DFT results

| formula | space group | functional | result |
|---|---|---|---|
| NpHTeI | R3m | r2SCAN+rVV10 | Te 5s-band center vs. E$_{F}$ (occupied states) -10.02 eV; number of 5p electrons per tellurium atom in filled states 4.1; Te 5p-band center vs. E$_{F}$ (occupied states) -1.46 eV; number of 5p electrons per iodine atom in filled states 5.0; I 5p-band center vs. E$_{F}$ (occupied states) -2.53 eV |
| Au$_{2}$BaGeS$_{4}$ | C222$_{1}$ | r2SCAN meta-GGA | number of 5p electrons per barium atom in filled states 6.0; normalized first moment of the occupied Ba 5p projected density of states about the VBM -13.08 eV; number of 5d electrons per gold atom in filled states 9.6; normalized first moment of the occupied Au 5d projected density of states about the VBM -3.45 eV; number of 4s electrons per germanium atom in filled states 1.2; normalized first moment of the occupied Ge 4s projected density of states about the VBM -10.53 eV |
| Mn$_{5}$(SO$_{3}$)$_{2}$(SO$_{4}$)(OH)$_{4}$·2H$_{2}$O | P2$_{1}$/m | r2SCAN+U shifted to the HSE06 gap | direct absorption onset at α = 1 μm⁻¹ 5.43 eV; calculated absorption onset relative to the band gap 0.63 eV; direct absorption onset at α = 10 μm⁻¹ 6.26 eV; absorption coefficient at 589 nm from direct transitions 0.00 per μm; ideal solar conversion efficiency of a 0.5 micron thick PV cell without phonon-assisted absorption 0.0 % |
| GaRuCu$_{2}$ | P4/mmm | r2SCAN meta-GGA | small-sphere absorption in water over the 400–700 nm range 15 μm²/μm³; small-sphere absorption in water over the 700–1350 nm range 5.0 μm²/μm³ |